First-principles data

formula, symmetry, theory, formation energy [eV/atom]
Ag3 Cu2 Lu6 Zn1, "I4mm, no. 107", SevenNet-l3i5 (machine-learned potential), -0.33